First-principles data

| Formula | Space group | System | Method | Result |
|---|---|---|---|---|
| Mg3Zn16AlO21H20F19 | P1, No. 1 | (001)-oriented surface | r2SCAN meta-GGA | surface energy 0.74 J/m2 |
| Cd2In8SnSe3S13 | R3m | - | r²SCAN+rVV10 | shear modulus 23 GPa; Young's modulus 62 GPa |